DFT results

HSE06 on r²SCAN geometries predicts that an O atom (bonded to 1 In and 3 Zn; 3.22 Å from the defect) at an O vacancy holding one H (charge +1; as H on metal; the missing O was bonded to 1 In, 1 Ga and 1 Zn; nearest metals Ga at 1.8 Å, In at 2.0 Å, Zn at 2.8 Å, In at 3.4 Å and Zn at 3.7 Å) in a-InGaZnO (In:Ga:Zn = 5:1:6) (remark: such values missed their lab check; a learned potential made the glass) has a nuclear quadrupole coupling constant C_Q of ¹⁷O of -2.87 MHz. DFT-r2SCAN predicts that a Ga atom (bonded to 4 O; 2.69 Å from the defect) at interstitial H (charge +1; as a hydroxyl; nearest metals Ga at 2.4 Å, Ga at 2.5 Å, Ga at 2.6 Å, Ga at 2.6 Å and Ga at 2.7 Å) in Ga2O3 (amorphous) (remark: not checked against measurements; a learned potential made the glass; without the cell's charged background, about 0.2 eV higher per unit of positive charge; with the core hole its sign may differ) has an initial-state Ga 1s core-level shift (CLS) from the mean Ga binding energy in the defect-free film of 0.16 eV and a change in the atom's initial-state Ga 1s binding energy on introducing the defect of 0.28 eV. r²SCAN-D4/SMD//B3LYP-D4 with no outer waters and a literature proton hydration energy predicts that the loss of H⁺ from [Sn(NH3)2(H2O)2]²⁺ to form [Sn(NH3)2(OH)(H2O)]⁺ in aqueous solution (remark: the same calculation in ωB97M-V/SMD missed its lab check; the method's mean absolute error on like measurements is 4.0 log units) has a pK_a at 25 °C of 1.7. scalar-relativistic r²SCAN gives an isolated pair of neutral Cu and Ag atoms (lowest electronic state found, spin-unrestricted) a twice the total spin projection (2S_z) at 1.4 Å of 0.00, a twice the total spin projection (2S_z) at 1.5 Å of 0.00, a twice the total spin projection (2S_z) at 1.6 Å of 0.00, a twice the total spin projection (2S_z) at 1.8 Å of 0.00, a twice the total spin projection (2S_z) at 2 Å of 0.00 and a twice the total spin projection (2S_z) at 2.2 Å of 0.00. binary-encounter-Bethe (BEB) theory on Hartree-Fock orbitals with an ωB97M-V threshold predicts that gaseous TeBr3 (name: tellurium tribromide) (remark: not checked against measurements) has a total electron impact ionisation cross-section at 10 eV of 0.143 Å², a total electron impact ionisation cross-section at 12 eV of 0.899 Å², a total electron impact ionisation cross-section at 15 eV of 3.56 Å², a total electron impact ionisation cross-section at 20 eV of 7.93 Å², a total electron impact ionisation cross-section at 30 eV of 12.9 Å² and a total electron impact ionisation cross-section at 50 eV of 16.1 Å². B2GP-PLYP-D3(BJ)//ωB97X-D3(BJ) gives gaseous IrH(CO) (name: carbonylhydridoiridium) (remark: not checked against measurements) a vertical ionization energy of 8.50 eV, an adiabatic IE of 8.46 eV, an EA (vertical) of 1.06 eV and an anion vertical electron detachment energy (VEDE) of 2.87 eV. DFT-r2SCAN predicts that interstitial Si in RhSi [P213] (remark: not checked against measurements; its lowest form is Si on Rh's site plus Rh interstitial) has an activation volume for migration of -2.2 Å3, a harmonic transition state theory (hTST) attempt frequency of 340 THz and a magnitude of the unstable-mode frequency at the saddle point of 1.8 THz. ωB97M-V//ωB97X-D3(BJ) gives gaseous ZnH(NiPr2) (name: (diisopropylamido)hydridozinc) a cation relaxation energy (E_relaxed − E_neutral geometry) of -0.22 eV. CCSD(T)//ωB97X-D3(BJ) gives the vapor-phase elimination of atomic H from AlH2Cl to give AlHCl (remark: not checked against measurements) a bond dissociation energy at 0 K of 3.58 eV. HISS gives an N vacancy with added H near the interface of pseudomorphic Al0.25Ga0.75N on GaN(0001) (1.6 Å inside GaN from interface 1, Al0.25Ga0.75N/GaN on the (0001) Ga face) (remark: one site in one model; shallow levels aren't counted; the passivant doesn't stay bonded at the defect) a thermodynamically stable charge state for E_F at the GaN valence band maximum of 2 e and a stable charge state at the CBM of GaN of 0.00 e. transition-state theory on rev-vdW-DF2//r²SCAN+rVV10 gives the reaction O-[C4H12NSi]* + MoO2Cl2 → O-MoOCl2(O[C4H12NSi])* at a full inhibitor layer of bis(dimethylamino)dimethylsilane (bound by SiMe2(NMe2)2 + H* → SiC4H12N* + C2H7N; 2.1 per nm²) on amorphous SiO2 surface bearing 4.1 OH groups per nm² (1.45 nm² slab cell, gas phase at 10 Pa) (remark: not checked against measurements; one patch of a glass that a learned potential made; the slab has a lower form; with estimated vibrations) a log10 k_fwd (k_fwd in s⁻¹, adsorbed reactant) at 400 °C of -2.2. scalar-relativistic CCSD(T) gives an isolated pair of neutral Sr and Bi atoms (lowest electronic state found, relative to the separate atoms) (remark: not checked against measurements; lacks spin-orbit coupling, which matters here; less sure, as one determinant describes the pair poorly) an interaction energy ΔE_int at 2.6 Å of 0.442 eV and an interaction energy ΔE_int at 2.8 Å of -0.212 eV. LAK on r²SCAN geometries predicts that an In atom (neighbours O at 2.09, 2.09, 2.16, 2.24, 2.24 and 2.29 Å; nearest metal Ga at 3.02 Å; 4.97 Å from the defect) at an O vacancy holding one H (charge 0; as H on metal; the missing O was bonded to 1 Ga and 2 Zn; nearest metals Ga at 1.7 Å, Zn at 1.8 Å, Zn at 2.2 Å, Zn at 2.6 Å and Ga at 3.2 Å) in a-InGaZnO (In:Ga:Zn = 1:3:6) (remark: a learned potential made the glass; this form is never the stable one in HSE06) has a N_s↑ − N_s↓ in the atom's PAW sphere of 0.003 electrons, a p-orbital spin population in the atom's PAW sphere of 0.002 electrons and a n_d↑ − n_d↓ in the atom's PAW sphere of 0.001 electrons. DFT-r2SCAN gives vacancy-assisted diffusion of substitutional germanium on silicon sites in 4H-SiC [P6_3mc, No. 186] (path: the lowest for long-range travel, charge 0) (remark: the pair may not be bound; not checked against measurements) a migration energy ΔE_m of 4.68 eV. B3LYP-D4/C-PCM predicts that the aqueous cleavage of the B-O bond of [BF3-OH]⁻ by HF with H3O⁺ (reactants plus 3 explicit H2O, preformed etchant complex conc. 1 M, direct non-adduct route) (remark: this method missed its lab check) has a Gibbs free energy increase at 25 °C between the two points that define the ωB97M-V barrier of 88.3 kJ/mol. DFT-r2SCAN gives polar orthorhombic (Pca21) ZrO2 with Se on 6.25% of the anion sites (Zr32O60Se4 periodic cell, no epitaxial constraint, relaxed lattice) (remark: not checked against measurements) a VRH bulk modulus of 178 GPa and an isotropic aggregate shear modulus, (G_V + G_R)/2 of 81 GPa. r²SCAN-D4//ωB97X-D3(BJ) gives the gas-phase protolysis Ir(EtCp)(chd) + HCl → Ir(chd)Cl + EtCpH (EtCpH: 1-ethylcyclopentadiene, chd: 1,3-cyclohexadiene) (remark: the same calculation in ωB97M-V missed its lab check on activation energies) an enthalpy of the singlet transition state relative to the separated reactants at 298 K of 89.3 kJ/mol. HSE06 on r²SCAN geometries gives an O atom (neighbours Zn at 1.92 Å (which has 3 O), Zn at 2.05 Å (4 O), Zn at 2.06 Å (4 O), In at 2.18 Å (5 O); 2.78 Å from the defect) at an O vacancy (charge +2; the missing O was bonded to 4 Zn; nearest metals Zn at 2.4 Å, Zn at 2.5 Å, Zn at 2.5 Å, Zn at 2.6 Å and Zn at 2.8 Å) in amorphous In-Zn oxide (In:Zn = 1:3) (remark: such values missed their lab check; a learned potential made the glass) a nuclear quadrupole coupling constant C_Q of ¹⁷O of -2.33 MHz and a quadrupole asymmetry parameter η of 0.29. r²SCAN+rVV10 predicts that an O vacancy near the interface of amorphous Al2O3 on amorphous InGaZn4O7 (6.4 Å into the amorphous InGaZn4O7 from interface 1, total charge 0, reaction: the O vacancy + H2 → 2 H on its cations) (remark: one path at one site in one model; not checked against measurements) has a forward energy barrier of 0.93 eV, a back-reaction barrier, E_b,rev of 1.20 eV and a reaction energy, ΔE of -0.27 eV. PBEsol ΔSCF on r²SCAN+rVV10 geometries predicts that an In atom (bonded to 3 C, and to 3 Ir of the surface) of intact adsorbed InMe3 on Ir(111), with a quarter layer of O in fcc hollows (2×2) (coverage 0.98 per nm²) (remark: its lab check passed, but had no case like this; its calibration, in a metal, may not carry over; at best metastable, as a reacted form is lower) has an In 3d5/2 core-level binding energy (CLBE, Fermi-level reference, aligned to one measured peak) of 442.59 eV. r²SCAN on r²SCAN+rVV10 geometries predicts that a Cl atom (in ClMoO2; bonded to Mo) of the adsorbed product of the step MoO2Cl2 → MoO2Cl* + Cl* on pristine copper (111) substrate (surface concentration Γ = 1.14 nm⁻²) (remark: the product may have lower forms) has a ground-state partial charge on Cl from Bader analysis of -0.52 e, a Bader atomic charge q(Cl) in the core-hole final state, hole charge counted of 0.03 e and an extra electrons in the adsorbate's Bader volumes with the core hole relative to the ground state (overestimate of charge transfer) of 0.81. DFT-HSE06 predicts that a lanthanum atom occupying a silicon lattice site in HfSiO4 [I4_1/amd, No. 141] has a nearest-neighbor La-O distance (charge state +3) of 2.05 angstrom, a Δr(La) from the lattice site, q = +3 of 1.21 angstrom, a nearest-neighbor La-O distance (charge state +2) of 2.14 angstrom, a Δr(La) from the lattice site, q = +2 of 0.71 angstrom, a nearest-neighbor La-O distance (charge state +1) of 2.12 angstrom and a Δr(La) from the lattice site, q = +1 of 0.72 angstrom. PBE0-D3(BJ)/SMD//B3LYP-D4 gives the aqueous oxidation of the Si-Si bond of Si(SiH3)2(OH)-SiH3 (a cluster model of silicon) by H2O2 with F⁻ (nonconcerted oxidation, 3 additional explicit H₂O, 1 M preformed etchant complex) (remark: this method missed its lab check; the change with temperature is unreliable) a log10 k (Eyring, per bond, k in s⁻¹, 80 °C, 1 M preassociated etchant) of 0.9. r²SCAN-D4//PBE0-D3(BJ) predicts that the gas-phase reaction S(OtBu)2 → S(OH)(OtBu) + Me2C=CH2 (remark: not checked against measurements) has a heat of reaction at 298 K (ΔH, negative if exothermic) of 79.9 kJ/mol.